Computed values

r²SCAN predicts that orthorhombic In2AuNi in Imm2, no. 44 has a reflectance at 450 nm of 54 %, a reflectance at 550 nm of 57 %, a reflectance at 633 nm of 57 % and a reflectance at 650 nm of 59 %. r²SCAN predicts that orthorhombic Pt2HfSc in Cmcm, no. 63 has an ω_p of 4.04 eV, a root-mean-square Fermi velocity of 4.63 ×10⁵ m/s, an interconnect figure of merit ρλ of 15.6 ×10⁻¹⁶ Ω m², a lowest Drude plasma frequency of 2.11 eV, an ω_p,max of 5.99 eV and a ρλ product along the best axis of 7.42 ×10⁻¹⁶ Ω m². r²SCAN gives tetragonal InAu4Sc3 in P4/mmm, no. 123 a bulk modulus K of 111 GPa. HSE predicts that triclinic Pr5C2Cl9 in P-1, no. 2 (remark: 4f levels left out) has a calculated E_g (direct) of 2.25 eV. r2SCAN+rVV10 gives rhombohedral Bi6PtPd in R-3, no. 148 an ω_p of 4.92 eV, a root-mean-square Fermi velocity of 7.00 ×10⁵ m/s, an interconnect figure of merit ρλ of 15.4 ×10⁻¹⁶ Ω m², a lowest Drude plasma frequency of 4.61 eV, an ω_p,max of 5.07 eV and a ρλ product along the best axis of 14.6 ×10⁻¹⁶ Ω m². r²SCAN predicts that Fe3Ni2Rh2 in C2/m has a mean atomic volume of 12.4 Å³ per atom. r²SCAN predicts that hexagonal Ir3ScB3 in P63/m, no. 176 has an abs. cross section per particle volume (small sphere in water, 400–700 nm) of 12 μm²/μm³ and an abs. cross section per particle volume (small sphere in water, 700–1350 nm) of 5.4 μm²/μm³. r²SCAN predicts that trigonal NbKRbF6 in P-31c, no. 163 has a fluorine electric field gradient (V_zz) of 4.62 ×10²¹ V/m² and an electric field gradient asymmetry η at the fluorine nucleus of 0.60.